DFT results

Cr on Zr's site in HfZrO4 [Cmmm] (in the growth that favours it most, with chemical potentials relative to the elements of -4.49 eV for Cr and -9.04 eV for Zr) was studied in r2SCAN with HSE06 band edges (remark: the host itself is unstable; the chemical potentials are unsure; not checked against measurements), where its formation energy at the VBM for charge state +2 equals -0.85 eV, its formation energy at the VBM for charge state +1 equals -0.03 eV, its formation energy at the VBM for charge state 0 equals 1.09 eV, its formation energy at the VBM for charge state -1 equals 2.75 eV, its formation energy at the VBM for charge state -2 equals 7.44 eV and its formation energy for E_F in the middle of the band gap equals 0.10 eV.
Within r2SCAN with HSE06 band edges, scandium incorporated on the indium sublattice in Al3InP4 [P-43m, cubic] (atomically ordered alloy, growth limit most favourable to defect formation, scandium and indium chemical potentials of -2.64 and 0 eV, respectively, measured from the elements) (remark: not checked against measurements) is found to have a formation energy at the VBM for charge state 0 of 1.52 eV, a formation energy at the VBM for charge state -1 of 4.23 eV and a formation energy for E_F in the middle of the band gap of 1.52 eV.
Within r2SCAN with HSE06 band edges, molybdenum incorporated on the magnesium sublattice in Zn3MgSe4 [P-43m, cubic] (atomically ordered alloy, growth limit most favourable to defect formation, molybdenum and magnesium chemical potentials of 0 and -1.83 eV, respectively, measured from the elements) (remark: not checked against measurements) is found to have a formation energy at the VBM for charge state +2 of -0.23 eV, a formation energy at the VBM for charge state +1 of 0.96 eV, a formation energy at the VBM for charge state 0 of 2.75 eV, a formation energy at the VBM for charge state -1 of 5.32 eV and a formation energy for E_F in the middle of the band gap of 2.28 eV.
Palladium incorporated on the lead sublattice in tetragonal lead titanium oxide [P4mm, tetragonal] (growth conditions chosen to minimise the dopant's formation energy, chemical potentials of 0 eV (Pd) and -1.49 eV (Pb) referenced to the elements) was studied in r2SCAN with HSE06 band edges (remark: not checked against measurements), where its formation energy at the VBM for charge state 0 equals 1.02 eV, its formation energy at the VBM for charge state -1 equals 3.31 eV, its formation energy at the VBM for charge state -2 equals 5.51 eV and its formation energy for E_F in the middle of the band gap equals 1.02 eV.
An interstitial nickel atom in Al3GaP4 [P-43m, cubic] (alloy with ordered site occupancies, growth conditions best suited to forming the defect, μ_Ni − μ_Ni(elemental) = -0.47 eV) was studied in r2SCAN with HSE06 band edges (remark: a lower state may be missing; not checked against measurements), where its formation energy at the VBM for charge state +2 equals 0.72 eV, its formation energy at the VBM for charge state +1 equals 0.84 eV, its formation energy at the VBM for charge state 0 equals 1.54 eV and its formation energy for E_F in the middle of the band gap equals 1.54 eV.
Within HSE06, arsenic incorporated on the oxygen sublattice in YAG (yttrium aluminum garnet) (using elemental reference phases for the atomic chemical potentials) (remark: an unsure finite-size correction; not checked against measurements) is found to have a formation energy at the VBM for charge state +7 of -4.65 eV.
Lead incorporated on the magnesium sublattice in sellaite (magnesium difluoride) (using elemental reference phases for the atomic chemical potentials) was studied in HSE06 (remark: not checked against measurements), where its formation energy at the VBM for charge state -2 equals 24.43 eV.
Within r2SCAN with HSE06 band edges, an interstitial gold atom in orthorhombic lead zirconium oxide (at the chemical-potential limit giving the lowest formation energy, Δμ(Au) = 0 eV (elemental reference)) (remark: a lower state may be missing; not checked against measurements) is found to have a formation energy at the VBM for charge state +3 of -1.30 eV, a formation energy at the VBM for charge state +2 of -0.02 eV, a formation energy at the VBM for charge state +1 of 0.94 eV, a formation energy at the VBM for charge state 0 of 4.12 eV, a formation energy at the VBM for charge state -1 of 6.33 eV and a formation energy for E_F in the middle of the band gap of 2.87 eV.
Nickel incorporated on the barium sublattice in rhombohedral barium titanium oxide (using elemental reference phases for the atomic chemical potentials) was studied in HSE06 (remark: a hybrid suits this metal reservoir poorly; not checked against measurements), where its formation energy at the VBM for charge state -2 equals 12.49 eV.
Within r2SCAN with HSE06 band edges, an interstitial magnesium atom in Al8SbAs7 [F-43m, cubic] (alloy with ordered site occupancies, growth conditions best suited to forming the defect, μ_Mg − μ_Mg(elemental) = -0.5 eV) (remark: a lower state may be missing; the guest may have taken a host atom's site; not checked against measurements) is found to have a formation energy at the VBM for charge state 0 of 2.68 eV.
Molybdenum incorporated on the indium sublattice in AlInP2 [P-4m2, tetragonal] (growth conditions chosen to minimise the dopant's formation energy, chemical potentials of -1.16 eV (Mo) and -0.5 eV (In) referenced to the elements) was studied in r2SCAN with HSE06 band edges (remark: an unsure finite-size correction; not checked against measurements), where its formation energy at the VBM for charge state -3 equals 10.21 eV.
Vanadium incorporated on the indium sublattice in AlIn3As4 [P-43m, cubic] (atomically ordered alloy, growth limit most favourable to defect formation, vanadium and indium chemical potentials of -1.36 and -0.72 eV, respectively, measured from the elements) was studied in r2SCAN+rVV10 with HSE06 band edges (remark: not checked against measurements), where its formation energy at the VBM for charge state +1 equals 1.20 eV, its formation energy at the VBM for charge state 0 equals 1.24 eV, its formation energy at the VBM for charge state -1 equals 2.60 eV and its formation energy for E_F in the middle of the band gap equals 1.24 eV.
Interstitial Cu in rutile GeO2 [P42/mnm] (in the growth that favours it most, with chemical potentials relative to the elements of 0 eV for Cu) was studied in r2SCAN with HSE06 band edges + a hydrogenic model with r2SCAN's band mass (remark: a lower state may be missing; not checked against measurements), where its formation energy at the VBM for charge state 0 equals 5.34 eV.
Within r2SCAN with HSE06 band edges + a hydrogenic model with r2SCAN's band mass, tellurium incorporated on the phosphorus sublattice in zinc-blende gallium(III) phosphide [F-43m, cubic] (growth conditions chosen to minimise the dopant's formation energy, chemical potentials of -0.89 eV (Te) and -1.05 eV (P) referenced to the elements) (remark: not checked against measurements) is found to have a formation energy at the VBM for charge state 0 of 1.95 eV.
Potassium incorporated on the molybdenum sublattice in 3R-molybdenum(IV) sulfide [R3m, rhombohedral] (growth conditions chosen to minimise the dopant's formation energy, chemical potentials of -2.29 eV (K) and -2.79 eV (Mo) referenced to the elements) was studied in r2SCAN+rVV10 with HSE06 band edges (remark: not checked against measurements), where its formation energy at the VBM for charge state 0 equals 7.21 eV, its formation energy at the VBM for charge state -1 equals 7.37 eV, its formation energy at the VBM for charge state -2 equals 8.20 eV and its formation energy for E_F in the middle of the band gap equals 6.65 eV.
An interstitial cobalt atom in zircon-type hafnium orthosilicate (at the chemical-potential limit giving the lowest formation energy, Δμ(Co) = 0 eV (elemental reference)) was studied in r2SCAN with HSE06 band edges (remark: a lower state may be missing; not converged with the cell's size; an unsure finite-size correction; not checked against measurements), where its formation energy at the VBM for charge state +4 equals -4.76 eV.